First-principles data

| Formula | Symmetry | System | Method | Remark | Result |
|---|---|---|---|---|---|
| CHOH on Mo(321) | - | - | RPBE//rev-vdW-DF2 | the same calculation in rev-vdW-DF2 missed its lab check | E_form (ref. CH4(g), H2O(g), H2(g)) 1.73 eV |
| cubic InP | F-43m | under uniaxial tension along [100], all other stress components relaxed | r2SCAN | - | strain energy at 15% tensile strain 120.5 meV atom⁻¹; strain energy at 17.5% tensile strain 164.7 meV atom⁻¹; strain energy at 20% tensile strain 215.4 meV atom⁻¹; strain energy at 22.5% tensile strain 272.0 meV atom⁻¹; strain energy at 25% tensile strain 333.8 meV atom⁻¹; strain energy at 27.5% tensile strain 399.8 meV atom⁻¹ |
| one adsorbed Si atom on an Cu(111) substrate | - | - | r²SCAN+rVV10 | - | shortest distance to an Cu atom at the transition state of the lowest-barrier hop 2.23 Å; transition-state height above the clean surface's topmost atom, for the lowest-barrier hop 1.69 Å; Bader charge at the saddle point for the most favorable hop 0.32 e; magnitude of the adatom's Hirshfeld spin moment at the transition state of the lowest-barrier hop 0.00 Bohr magnetons |
| gaseous NiF3 | - | name: nickel trifluoride | ωB97M-V//ωB97X-D3(BJ) | - | contribution of nickel 3d atomic orbitals to the molecular orbital holding the excess electron in the relaxed anion 88 %; contribution of nickel 4s atomic orbitals to the molecular orbital holding the excess electron in the relaxed anion 8 %; RMS radius of the excess-electron orbital in the relaxed anion 0.8 Å |